First-principles data

At the r²SCAN+rVV10 level, Ag(111) on Al2O3(11−20) (corundum structure) shows an interfacial separation of 2.21 Å. At the r²SCAN+rVV10 level, YF3(111) covered by In(101) shows an interfacial separation of 2.27 Å. According to r²SCAN+rVV10, Pd(001) on LaScO3(001) (orthorhombic perovskite structure) has an interfacial separation of 1.97 Å. At the r²SCAN+rVV10 level, CoAl(110) on Ta3N5(110) (pseudobrookite structure) shows an interfacial separation of 1.38 Å. At the r²SCAN+rVV10 level, Ir(111) on TiO2(001) (brookite structure) shows an interfacial separation of 2.07 Å. According to r²SCAN+rVV10, BaO-terminated BaSnO3(001) covered by Cu(111) has an interfacial separation of 2.50 Å. At the r²SCAN+rVV10 level, Ag(001) on ZnTiO3(10−14) (ilmenite structure) shows an interfacial separation of 1.79 Å. At the r²SCAN+rVV10 level, Ta2O5(111) covered by Rh(111) shows an interfacial separation of 1.89 Å. According to r²SCAN+rVV10, Rh(001) on NaCl(001) (rock salt structure) has an interfacial separation of 2.59 Å. At the r²SCAN+rVV10 level, SnO2(101) covered by Rh(001) shows an interfacial separation of 1.65 Å. At the r²SCAN+rVV10 level, ZnGa2O4(001) covered by Ta(110) shows an interfacial separation of 1.24 Å. At the r²SCAN+rVV10 level, Zr(0001) on Sr-ended SrZrO3(010) (orthorhombic perovskite structure) shows an interfacial separation of 2.53 Å. According to r²SCAN+rVV10, LaScO3(100) covered by Pb(111) has an interfacial separation of 2.41 Å. According to r²SCAN+rVV10, Ru(0001) on TiO2(110) (rutile structure) has an interfacial separation of 1.77 Å. According to r²SCAN+rVV10, β-gallia-type Al2O3(100) covered by Pt(111) has an interfacial separation of 2.71 Å. At the r²SCAN+rVV10 level, α-cristobalite-type SiO2(101) covered by Tl(0001) shows an interfacial separation of 2.82 Å. According to r²SCAN+rVV10, Nb(110) on PbF2(110) (fluorite structure) has an interfacial separation of 2.13 Å. At the r²SCAN+rVV10 level, BP(110) covered by Pt(111) shows an interfacial separation of 1.92 Å. According to r²SCAN+rVV10, Ag(111) on Ta2O5(100) (B-type pentoxide structure) has an interfacial separation of 2.41 Å. According to r²SCAN+rVV10, ScPO4(100) covered by W(110) has an interfacial separation of 2.09 Å. According to r²SCAN+rVV10, Fe(110) on La2O3(0001) (A-type sesquioxide structure) has an interfacial separation of 1.59 Å. At the r²SCAN+rVV10 level, Ta-terminated tungsten carbide-type TaN(10−11) covered by Pt3Sn(111) shows an interfacial separation of 2.29 Å. At the r²SCAN+rVV10 level, Pt(111) on Zr-ended CaZrO3(010) (orthorhombic perovskite structure) shows an interfacial separation of 2.12 Å. At the r²SCAN+rVV10 level, Sc2Si2O7(110) covered by Bi(0001) shows an interfacial separation of 2.92 Å.